amorphous InGaZnO4, Zn atom (neighbours O at 1.97, 2.06, 2.07, 2.15 and 2.30 Å; H at 2.00 Å; nearest metal Zn at 2.73 Å; 2.0 Å from the defect) at interstitial H (charge 0; as H on metal; nearest metals Zn at 1.7 Å, Zn at 2.0 Å, Ga at 2.7 Å, Zn at 2.9 Å and In at 3.2 Å)
functional: HSE06 on r²SCAN geometries
remark: a learned potential made the glass; this form is never the stable one in HSE06
s-orbital spin population in the atom's PAW sphere: -0.004 electrons
np↑ − np↓ within the atomic PAW sphere: 0.002 electrons
d component of the site-projected spin magnetisation (PAW sphere): 0.020 electrons